Crystal	Space group	System	Theory	Remark	Result
rhombohedral LaBiAl2O6	R32	+1% (0001) biaxial strain	MACE-MPA-0 (machine-learned potential)	-	energy relative to the unstrained structure 2.790 meV/atom; mean in-plane normal stress in the tension-positive convention 3.921 GPa
γ′-Fe3PdN	-	-1.2% (001) biaxial strain	MACE-MPA-0 (machine-learned potential)	-	energy relative to the unstrained structure 2.640 meV/atom; mean in-plane normal stress in the tension-positive convention -3.202 GPa
Si2GeO6	C222	+1% biaxial strain in the (100) plane	rigid-ion Morse (force field)	-	energy relative to the unstrained structure 1.788 meV/atom; mean in-plane normal stress in the tension-positive convention 1.927 GPa
rhombohedral Al2O3 (alumina)	R-3	-1% uniaxial deformation along [0001]	PBEsol	-	energy relative to the unstrained structure 1.011 meV/atom; uniaxial stress (tension positive) -3.236 GPa
orthorhombic Al4PAs2Sb	Pmm2	+2% (001) biaxial strain	GFN1-xTB (tight binding)	-	energy relative to the unstrained structure 4.184 meV/atom; mean in-plane normal stress in the tension-positive convention 1.451 GPa
MnFeNi	Imm2	-1.2% biaxial strain in the (001) plane	MEAM (force field)	-	energy relative to the unstrained structure 2.698 meV/atom; mean in-plane normal stress in the tension-positive convention -3.067 GPa
tetragonal BaSrHf2O6	P4/mmm	+1.5% (001) biaxial strain	PBEsol	-	energy relative to the unstrained structure 7.244 meV/atom; mean in-plane normal stress in the tension-positive convention 5.633 GPa
orthorhombic Nb2O5 (niobium pentoxide)	Cmmm	+2.4% uniaxial deformation along [100]	revPBE	doubtful: it includes the strain energy of another functional's geometry	energy relative to the unstrained structure -0.249 meV/atom
Ca3CdF8	Cmmm	-3% uniaxial strain along [001]	SevenNet-l3i5 (machine-learned potential)	-	energy relative to the unstrained structure 3.201 meV/atom; uniaxial stress (tension positive) -2.452 GPa
trigonal Ti2Ni2Cu2Al9	P3m1	+1.12% shear deformation between [0001] and [11-20]	EAM (force field)	-	energy relative to the unstrained structure 0.059 meV/atom; τ_shear 0.100 GPa
Ba3Si4	P42/mnm	+0.75% biaxial strain in the (110) plane	PET-MAD-S 1.6+D3(BJ) (machine-learned potential)	-	energy relative to the unstrained structure 0.834 meV/atom; mean in-plane normal stress in the tension-positive convention 0.581 GPa
cubic Mg3CdTe4	P-43m	+2.25% shear deformation between [001] and [110]	PET-OMat-S (machine-learned potential)	-	energy relative to the unstrained structure 0.870 meV/atom; τ_shear 0.362 GPa